When Sc3Zn4In2 (C2/m) is calculated with DFT-r2SCAN, the elastic shear modulus is 50.4 GPa, the tensile modulus is 125 GPa, the ν is 0.24, the density is 6.02 g/cc, the K is 78.0 GPa and the Ranganathan–Ostoja-Starzewski anisotropy index is 0.17.
When C40H28N2NiO6 (P-1) is calculated with r2SCAN+rVV10, the calculated electronic band gap is 1.36 eV.
We ran DFT-r2SCAN on RbNa2TaO4 (I-42m) and found that its electron DOS mass mde is 0.57 mₑ, its effective conduction band density of states (300 K) is 1.1e+19 cm⁻³, its splitting between the lowest and second-lowest conduction bands is 2.28 eV, its effective mass of a hole (m*h) is 7.1 mₑ, its mdh* is 17 mₑ and its valence-band effective DOS at 300 K is 1.8e+21 cm⁻³.
We ran r2SCAN+rVV10 on Sr3Pd2Sb4 (C2/m) and found that its elastic constant C46 is -2.2 GPa.